Calculated properties

rev-vdW-DF2//r2SCAN+rVV10 gives the reaction O-H* + Ru(tmm)(CO)3 → O-Ru(CO)3(tmm·H)* (Ru(tmm)(CO)3 = tricarbonyl(trimethylenemethane)ruthenium) at a full inhibitor layer of aniline (bound by aniline → C6H6N* + H*; 1.4 per nm²) on dried a-SiO2 with strained, exposed Si sites and 1.4 free OH/nm² (supercell area of 1.45 nm²) (remark: not checked against measurements; a higher saddle may lie on the way; an unconfirmed saddle; one patch of a glass that a learned potential made; the slab has a lower form) a ΔETS (vs. separated reactants) of 0.54 eV, an energy barrier with respect to the adsorbed state of 1.15 eV and an ETS(inhibited) − ETS(uninhibited), each at its best site of 0.26 eV.